DFT results

| Compound | Symmetry | Functional | Result |
|---|---|---|---|
| alpha-LiSiON | - | DFT-r2SCAN | self-trapping energy of the hole polaron 0.60 eV; ε_STH − ε_VBM 1.66 eV |
| sodium metagermanate | Cmc21, No. 36 | DFT-r2SCAN | self-trapping energy of the hole polaron 0.81 eV; ε_STH − ε_VBM 1.99 eV |
| Dy8Si8O27 | P2/m, No. 10 | DFT-r2SCAN | self-trapping energy of the hole polaron 1.39 eV; ε_STH − ε_VBM 3.15 eV |
| NaGa3O5 | C2/m, No. 12 | DFT-r2SCAN | self-trapping energy of the hole polaron 0.87 eV; ε_STH − ε_VBM 2.10 eV |
| CdSnF6 | R-3, No. 148 | r2SCAN+rVV10 | self-trapping energy of the hole polaron 1.36 eV; ε_STH − ε_VBM 4.03 eV |
| B7O2N5F2 | P21, No. 4 | r2SCAN+rVV10 | self-trapping energy of the hole polaron 0.04 eV; ε_STH − ε_VBM 0.27 eV |
| LiLaTiO4 | P4/nmm, No. 129 | DFT-r2SCAN | self-trapping energy of the hole polaron 0.41 eV; ε_STH − ε_VBM 1.02 eV |
| powellite (calcium molybdenum oxide) | - | r2SCAN+rVV10 | self-trapping energy of the hole polaron 0.40 eV; ε_STH − ε_VBM 1.42 eV |
| AlV2O6(OH) | Cmmm, No. 65 | DFT-r2SCAN | self-trapping energy of the hole polaron 0.83 eV; ε_STH − ε_VBM 1.89 eV; O-site self-trapped hole (STH) level above the valence band edge 1.89 eV |
| KGa3O5 | P212121, No. 19 | DFT-r2SCAN | self-trapping energy of the hole polaron 0.92 eV; ε_STH − ε_VBM 2.21 eV |
| Ba4Hf4O11(O2) | Immm, No. 71 | DFT-r2SCAN | self-trapping energy of the hole polaron 0.57 eV; ε_STH − ε_VBM 1.55 eV; O-site self-trapped hole (STH) level above the valence band edge 1.55 eV |